Calculated properties

tetragonal Ag$_{2}$MgInSe$_{4}$ (space group I-4, #82); r2SCAN+rVV10; unscreened plasma energy of the conduction electrons: 2.06 eV; lowest plasmon energy: 14.05 eV; solar absorptance at zero transmittance: 77 %; visible light transmittance of a 10 nm film: 86 %; width of the hyperbolic region: 0.00 eV; avg. Im ε$_{inter}$ for λ from 800 to 2500 nm: 4.7
Y2Ga2Al3 (space group C2/m); r2SCAN; unscreened plasma energy of the conduction electrons: 3.71 eV; minimum unscreened plasma energy over polarizations: 3.01 eV; lowest plasmon energy: 14.42 eV; solar absorptance at zero transmittance: 40 %; visible light transmittance of a 10 nm film: 18 %; width of the hyperbolic region: 0.00 eV
La2PtAl6Ge4 (space group R-3m); r2SCAN; unscreened plasma energy of the conduction electrons: 3.56 eV; minimum unscreened plasma energy over polarizations: 2.09 eV; lowest plasmon energy: 14.93 eV; solar absorptance at zero transmittance: 51 %; visible light transmittance of a 10 nm film: 26 %; width of the hyperbolic region: 0.11 eV
orthorhombic LaAu$_{2}$Zn (space group Cmcm, #63); r2SCAN; unscreened plasma energy of the conduction electrons: 4.29 eV; minimum unscreened plasma energy over polarizations: 4.02 eV; lowest plasmon energy: 10.04 eV; negative of the ratio of the real to the imaginary part of the permittivity at 633 nm: 0.72; solar absorptance at zero transmittance: 33 %; visible light transmittance of a 10 nm film: 36 %